adsorbed RuF3 on the Al-terminated (100) surface of RuAl at a preadsorbed Al coverage of 9.3 atoms nm⁻² (1.07 nm² cell) was studied in rev-vdW-DF2 (remark: a bond is so stretched that an adsorbate may be little more than its pieces; an adsorbed state may be short-lived), where its shortest Ru–Al bond length between adsorbate and surface equals 2.47 Å, its shortest F–Al bond length between adsorbate and surface equals 1.73 Å and its ruthenium–fluorine bond length in the adsorbate equals 2.13 Å.